DFT results

crystal & space group & case & method & remark & semilocal electron affinity [eV] & semilocal ionisation energy [eV] \\
\hline
CdVO3Cl & Pnma & (100) surface & r2SCAN+rVV10 & - & 5.89 & 8.84 \\
barium zinc oxide (BaZnO$_{2}$) & P3$_{1}$21, no. 152 & (01$\bar{1}$2) surface plane & r2SCAN+rVV10 & about 1.1 eV less on a face of like energy & 2.33 & 5.15 \\
Ba4Ta2O9 & P63/m & (0001) surface & DFT-r2SCAN & - & -1.05 & 3.58 \\
zirconium trisulphide (ZrS$_{3}$) & P2$_{1}$/m, no. 11 & (001) surface plane & r2SCAN+rVV10 & - & 4.85 & 6.30 \\
K3Mg2F7 & I4/mmm & (001) surface & r2SCAN+rVV10 & - & -0.74 & 6.93 \\
(110) gamma-tantalum oxide nitride surface & - & - & DFT-r2SCAN & - & 4.16 & 6.79 \\
(110) HgBeSe$_{2}$ surface & I$\bar{4}$2d, no. 122 & - & r2SCAN+rVV10 & - & 4.41 & 5.79 \\
Sr2MoO5 & Pnma & (101) surface & r2SCAN+rVV10 & the crystal distorts in a learned potential & 2.83 & 5.41 \\
(110) Be$_{2}$GeSiP$_{4}$ surface & I$\bar{4}$, no. 82 & - & r2SCAN+rVV10 & - & 4.62 & 5.67 \\
(121) orthorhombic lanthanum gallium oxide surface & - & - & DFT-r2SCAN & - & 2.33 & 6.75 \\
(100) PtAsSe surface & Pbcn, no. 60 & - & r2SCAN+rVV10 & - & 4.36 & 5.49 \\
(110) MgAl$_{2}$GeN$_{4}$ surface & I$\bar{4}$2m, no. 121 & - & DFT-r2SCAN & from the mean of two faces 0.8 eV apart & 2.17 & 6.15 \\